Calculated properties

ωB97M-V/SMD//B3LYP-D4 run on first intermediate in the aqueous cleavage of the Si-O bond of Si(CH3)(OH)2-OSi(OH)3 (a cluster model of a low-k organosilicate) by HF2⁻, 3 further explicit waters, etchant at 1 mol/L, associative path; at this point: adduct finished: Wiberg bond order between the central Si and the leaving O = 0.43, Wiberg bond index (WBI) for the new Si-F bond = 0.47
HSE06 run on HfO₂ (#29), defect pair of a Ta atom occupying a Hf lattice site and a Si atom occupying a Hf lattice site, charge -2, spin 1/2, about C1 symmetry, nucleus: Hf with 7 O at 2.01 to 2.38 Å, 3.36 Å from the atom with the most spin (remark: hardly checked against measurements for such a metal; the electron may be partly the host's own; the isotropic part lacks core polarization) finished: principal component of A(¹⁷⁷Hf) with the smallest absolute value = 7.09 MHz, intermediate-magnitude principal value of the ¹⁷⁷Hf hyperfine tensor = 7.46 MHz, ¹⁷⁷Hf principal hyperfine coupling constant (largest in magnitude) = 7.95 MHz
r2SCAN ΔSCF on r2SCAN+rVV10 geometries run on hydroxylated (-111) surface of monoclinic ZrO₂ with 4.5 bridging OH groups per nm², O atom (bonded to C and Si, and to Zr of the surface; accepting an H bond from O) of intact adsorbed SiMe3(OEt), areal coverage of 0.75 per square nanometer (remark: its lab check passed, but had no case like this; a bond of the surface opens) finished: O 1s BE (vs. E_vac of the adsorbate-free surface, one-point calibration to experiment) = 537.68 eV, ΔE_B(O 1s) relative to the substrate line = 3.02 eV, initial-state contribution to the O 1s core-level shift relative to the substrate peak = 1.92 eV, final-state contribution to the O 1s core-level shift relative to the substrate peak = 1.10 eV
r2SCAN run on a-In-Ga-O (cation ratio In:Ga = 1:1), Ga atom (bonded to 5 O; 3.47 Å from the defect) at an O vacancy holding one H (charge -1; as H on metal; the missing O was bonded to 2 In and 2 Ga; nearest metals Ga at 2.3 Å, In at 2.3 Å, Ga at 2.5 Å, In at 2.7 Å and Ga at 2.8 Å) (remark: such values missed their lab check; a learned potential made the glass; it may ionize in a larger cell; metals trap two of the electrons, and in HSE06 such forms are almost never as stable as charge +1) finished: NQCC C_Q for Ga-71 = -8.4 MHz, EFG asymmetry parameter η = 0.25
r2SCAN run on amorphous InGaZnO_x (In/Ga/Zn molar ratio 1/2/1), O atom (bonded to 1 In and 3 Ga; 2.96 Å from the defect) at interstitial H (charge -1; as H on metal; nearest metals In at 1.7 Å, Ga at 1.8 Å, Ga at 2.5 Å, Zn at 3.1 Å and Ga at 3.4 Å) (remark: such values missed their lab check; a learned potential made the glass; usually not the lowest form at this charge; includes a lasting rearrangement of the glass) finished: ¹⁷O quadrupolar coupling constant C_Q = -2.25 MHz, EFG asymmetry parameter η = 0.65
PBEsol on rescaled r2SCAN geometries run on Ni3Al (Pm-3m), interstitial Br, under 1 bar each of HBr and H2, if no compound forms (remark: not checked against measurements; run without spin, though r2SCAN would give the crystal moments; the small cell strains the interstitial, raising its energy) finished: common logarithm of the equilibrium Br-to-host atom ratio in solid solution at 100 °C = -81.5, common logarithm of the equilibrium Br-to-host atom ratio in solid solution at 400 °C = -47.6, common logarithm of the equilibrium Br-to-host atom ratio in solid solution at 800 °C = -31.8
ωB97X-D3(BJ) run on the reactant complex of the gas-phase ligand exchange TiHBr3 + AlH3 → TiH2Br2 + AlH2Br, singlet finished: Ti–Br separation for the bond that undergoes scission in the reaction = 2.33 angstrom, titanium-bromine bond order from Mayer analysis for the bond that the reaction breaks = 1.21, Al–H separation for the bond that undergoes scission in the reaction = 1.66 angstrom, aluminum-hydrogen bond order from Mayer analysis for the bond that the reaction breaks = 0.58, r_Ti–H (bond formed during the reaction) = 1.91 angstrom, Mayer bond index of the Ti-H bond that the reaction creates = 0.38
ωB97X-D3(BJ) run on reactant complex (RC) of the protolysis Ti(NH₂)₃I(g) + NH₃(g) → Ti(NH₂)₄(g) + HI(g), in the singlet electronic state finished: Ti–I separation for the bond that undergoes scission in the reaction = 2.69 angstrom, titanium-iodine bond order from Mayer analysis for the bond that the reaction breaks = 0.85, H–N separation for the bond that undergoes scission in the reaction = 1.01 angstrom, hydrogen-nitrogen bond order from Mayer analysis for the bond that the reaction breaks = 0.97, r_Ti–N (bond formed during the reaction) = 2.33 angstrom, Mayer bond index of the Ti-N bond that the reaction creates = 0.32
r2SCAN on HSE06 geometries run on wurtzite AlN (P63mc), Hf on Al's site next to a vacancy of N, charge +1, spin 1/2, about Cs symmetry, nucleus: N with 4 Al at 1.88 to 1.91 Å, 3.57 Å from the atom with the most spin, mean of 2 alike finished: ¹⁴N nuclear quadrupole coupling constant = 0.48 MHz, net spin within the atom's Voronoi cell = 0.015 electrons
HSE06 run on Si dangling bond (backed by two C and one N) with P substituted for the Si, near the interface of nitrided SiO₂ on 4H-SiC(11-20), 0.7 Å on the 4H-SiC side of interface 2 (remark: one site in one model) finished: integrated spin density in charge state 0 = 0.00 μB, d_min of the P atom (bond to N, q = 0) = 1.775 angstrom, intrinsic atomic orbital charge, P atom, q = 0 = 0.68 e
HISS run on N vacancy plus H close to the interface between Si₃N₄ and a polar face of GaN, 3.9 Å from the Si₃N₄/Ga-face GaN(0001) interface (interface 1), on the GaN side (remark: one site in one model; the passivant doesn't stay bonded at the defect; the same calculation in HSE06 missed its lab check) finished: +2/0 trap level above the GaN valence band edge = 2.55 eV
BEEF-vdW on rev-vdW-DF2 geometries run on bare Au(111) substrate, ordered monolayer of the amine C10H6F17N (R-NH2 → RNH2*, R = 1H,1H,2H,2H-perfluorodecyl), 3.43 × 10¹⁴ molecules/cm², 1 per cell (remark: not checked against measurements; without the herringbone reconstruction) finished: grafting energy per molecule from the vapour onto the ungrafted surface (favourable when negative) = -1.08 eV, work function of the bare surface = 5.37 eV
RPBE//rev-vdW-DF2 run on surface reaction HCOOH_ads → COOH_ads + H_ads on Ru(10-15) with 5.9 × 10¹⁴ cm⁻² of preadsorbed C₂H₅, A = 1.35 nm² (remark: not checked against measurements; the layer rearranges into a higher form than its reference, and a lower one may exist; the layer rearranges into a lower form than its reference; the layer has a lower arrangement that the search missed; the search may have missed a lower arrangement of the layer) finished: ΔE_rxn (species adsorbed separately) = -0.66 eV
PBEsol ΔSCF on r2SCAN+rVV10 geometries run on Si₀.₅Ge₀.₅(100)-(2×1) with the dangling bond of every dimer atom saturated by one H, Si atom (in Cl3Si; bonded to 3 Cl, and to Si of the surface) of the adsorbed product of the step Si-H* + SiCl4 → Si-SiCl3* + HCl, areal coverage of 0.82 per square nanometer (remark: its lab check passed, but had no case like this; one random arrangement of the alloy; the product may have lower forms) finished: Si 2p3/2 BE (vs. E_vac of the adsorbate-free surface, one-point calibration to experiment) = 106.80 eV, ΔE_B(Si 2p3/2) relative to the substrate line = 2.72 eV
LAK on r2SCAN geometries run on amorphous InGaZnO_x (In/Ga/Zn molar ratio 2/1/3), Zn atom (bonded to 4 O at 1.92 to 2.06 Å), pristine structure from quench run 3 (remark: such values missed their lab check; a learned potential made the glass) finished: ⁶⁷Zn quadrupolar coupling constant C_Q = 12.8 MHz
r2SCAN on HSE06 geometries run on β-Si₃N₄ (#176), defect pair of a Ti atom occupying a Si lattice site and a C atom occupying a Si lattice site, charge -3, spin 1/2, about C1 symmetry, nucleus: N with 1 C at 1.43 Å, 1 Si at 1.70 Å and 1 Ti at 1.91 Å, 1.91 Å from the atom with the most spin (remark: in a test radical the isotropic part was over 25% off the all-electron value) finished: isotropic hyperfine parameter A_iso of ¹⁴N = -6.26 MHz, ¹⁴N anisotropic hyperfine constant b (A∥ = a + 2b) = -0.81 MHz
transition-state theory on RPBE//r2SCAN+rVV10 run on α-cristobalite SiO₂(101) surface with 4.9 single silanols/nm², etch step (*O)3SiF + H2O(g) → (*O)2SiF(OH) + *OH (H2O breaking the Si-O back bond; biaxially strained by +2%), in-plane cell area of 1.70 nm² (remark: r2SCAN+rVV10 missed its lab check on barriers; a higher saddle may lie on the way) finished: log base 10 of the number of barrier crossings per second per open site from the gas at 25 °C and 1 Torr = -22.5, log base 10 of the number of barrier crossings per second per open site from the gas at 250 °C and 1 Torr = -12.0, log base 10 of the number of barrier crossings per second per open site from the gas at 600 °C and 1 Torr = -6.2, log10(k/s⁻¹) for barrier crossing from the adsorbed state at 25 °C = -16.6, log10(k/s⁻¹) for barrier crossing from the adsorbed state at 250 °C = -4.1, log10(k/s⁻¹) for barrier crossing from the adsorbed state at 600 °C = 2.5
optB88-vdW//rev-vdW-DF2 run on the reaction MoO2Cl2* → MoOCl2* + O* on Si-terminated tetragonal MoSi2(112) precovered with 6.5 CH3 per nm², 1.24 nm² cell (remark: the same calculation in rev-vdW-DF2 missed its lab check on clean surfaces' barriers; the surface itself rearranges; the layer rearranges into a higher form than its reference, and a lower one may exist; it may split as it lands; the layer has a lower arrangement that the search missed; may include a further rebuilding of the surface) finished: forward activation barrier from the adsorbed reactant = 0.56 eV
rev-vdW-DF2 run on interstitial H atom just below the stepped (211) surface of rhodium, H coverage 15.5 atoms/nm² (11 per cell), most weakly bound atom at its most stable site 2.15–4.3 Å below the surface, the rest staying adsorbed (remark: this method missed its lab check on pure metals) finished: energy with respect to surface-adsorbed H = 0.65 eV
r2SCAN run on TiSi₂ (#63), tin impurity atoms dissolved, chemical-potential range limited by precipitation of the pure elements or by vacancies forming spontaneously, without other compounds as competing phases (remark: not checked against measurements) finished: activation energy for interstitial diffusion at equilibrium under Ti-rich conditions, referenced to the most stable site = 7.51 eV, activation energy for interstitial diffusion at equilibrium under Si-rich conditions, referenced to the most stable site = 6.80 eV
PW6B95-D3(BJ)//ωB97X-D3(BJ) run on ligand-exchange intermediate for WH(O)Cl₃(g) + BH₃(g) → WH₂(O)Cl₂(g) + BH₂Cl(g), spin singlet, original and newly formed bonds coexisting (remark: not checked against measurements) finished: relative enthalpy at 298 K (vs. separated reactants) = -72.6 kJ mol⁻¹
rev-vdW-DF2 run on Ir(Me-amd)(CO)2 adsorbed on Ir(111) precovered with 5.0 C2H5 per nm², 1.61 nm² cell, Me-amd: N,N'-dimethylacetamidinate (remark: this method missed its lab check on clean surfaces) finished: surface binding energy of the adsorbate, E_b (negative if bound) = -1.31 eV, ΔΔE_ads vs. clean surface (positive = weaker binding) = 2.08 eV
DD-PBE0 on HSE06 geometries run on corundum (Al₂O₃), Ta atom occupying an Al lattice site, charge -1, spin 3/2, about C3 symmetry, nucleus: Al with 6 O at 1.79 to 2.01 Å, 3.24 Å from the atom with the most spin, mean of 3 alike (remark: the isotropic part lacks core polarization) finished: ²⁷Al Fermi contact coupling A_iso = 4.44 MHz, b(²⁷Al) = (A_∥ − A_iso)/2 = 0.46 MHz
HSE06 (relaxed in HSE06) + transition-state theory with r2SCAN prefactors run on interstitial H in amorphous Sn-Zn oxide (Sn:Zn = 1:1), 155-atom sample no. 4 (remark: a learned potential made the glass; the activation energy is too high, to judge by measurements on In-Ga-Zn oxides) finished: diffusion activation energy of the defect (charge state +1, 100–400 °C) = 1.20 eV, log10 of the Arrhenius prefactor of the diffusivity in cm²/s for charge +1 between 100 and 400 °C = -1.5
rev-vdW-DF2 run on Al(CH₃)₂* + ZrCl₄* → Al(CH₃)₂Cl* + ZrCl₃* over Al-terminated ZrAl₃(110) in the D0_23 structure (remark: this method puts whole depositions too far uphill) finished: ΔE_rxn (species adsorbed separately) = 0.45 eV
r2SCAN run on As_Ga in the vicinity of the Al₂O₃/In₀.₅Ga₀.₅As(001) (As-terminated) interface, 2.3 Å deep in In₀.₅Ga₀.₅As, interface 1, top As-terminated In₀.₅Ga₀.₅As(001)/Al₂O₃ interface (remark: one site in one model; shallow levels aren't counted) finished: equilibrium charge state with E_F = E_VBM of In₀.₅Ga₀.₅As = 1 e, stable charge state for the Fermi level at the In₀.₅Ga₀.₅As conduction band minimum = 0.00 e
r2SCAN run on a-In-Zn-O (cation ratio In:Zn = 2:1), O atom (of a hydroxyl; neighbours Zn at 2.06 Å (which has 4 O), In at 2.19 Å (6 O); H at 0.995 Å; 1.0 Å from the defect) at interstitial H (charge -1; as a hydroxyl; nearest metals Zn at 2.4 Å, In at 2.8 Å, In at 2.9 Å, In at 3.0 Å and In at 3.1 Å) (remark: such values missed their lab check; a learned potential made the glass; metals trap two of the electrons, and in HSE06 such forms are almost never as stable as charge +1) finished: ¹⁷O quadrupolar coupling constant C_Q = -4.57 MHz, EFG asymmetry parameter η = 0.41
PBEsol (partly with r2SCAN force constants) + T-matrix and Boltzmann transport run on wurtzite GaN (P63mc), Cu on Ga's site, neutral, 2 unpaired electrons, averaged over directions (remark: the same calculation in r2SCAN missed its lab check; leaves out scattering by the defect's spin or reorientation; rough, as it's largely extrapolated to long waves; rough, as its electronic state depends on the k-points; sensitive to a small gap between the defect's levels) finished: κ_L at 300 K with 1 × 10²¹ defects/cm³ = 18.7 W m⁻¹ K⁻¹
r2SCAN run on amorphous In-Ga-Zn oxide (In:Ga:Zn = 1:3:2), O atom (bonded to 1 Ga and 2 Zn; 3.14 Å from the defect) at interstitial H (charge -1; as H on metal; nearest metals Zn at 1.8 Å, In at 2.0 Å, Zn at 2.0 Å, Ga at 3.1 Å and Zn at 3.6 Å) (remark: such values missed their lab check; a learned potential made the glass; usually not the lowest form at this charge; includes a lasting rearrangement of the glass) finished: ¹⁷O quadrupolar coupling constant C_Q = 5.12 MHz, EFG asymmetry parameter η = 0.53
r2SCAN+rVV10 run on InGaZnO₄ (amorphous, surface OH: 6.9 nm⁻²), band of the bend of OH bonded to Ga and In (the 2nd highest in wavenumber of 4 such; one mode per cell) at the reacting site after the step O-H* + WF6 → O-WF5* + HF, simulation cell of 1.2 nm² (remark: not checked against measurements; one small patch, and a learned potential made the glass; the product may have lower forms) finished: infrared band strength per cell for out-of-plane polarisation = 1.5 km/mol
rev-vdW-DF2 on r2SCAN+rVV10 geometries run on Ca single atom on free-standing 1H-phase MoS₂ monolayer with one Re dopant occupying one Mo site (remark: not checked against measurements) finished: trans-sheet penetration energy barrier measured from the as-landed position = 5.65 eV
binary-encounter-Bethe (BEB) theory on G0W0 levels//ωB97X-D3(BJ) run on gaseous ZnMe(NHMe), name: methyl(methylamido)zinc (remark: not checked against measurements) finished: total electron impact ionisation cross-section at 10 eV = 0.284 Å², total electron impact ionisation cross-section at 12 eV = 0.799 Å², total electron impact ionisation cross-section at 15 eV = 1.95 Å², total electron impact ionisation cross-section at 20 eV = 4.41 Å², total electron impact ionisation cross-section at 30 eV = 8.01 Å², total electron impact ionisation cross-section at 50 eV = 11.1 Å²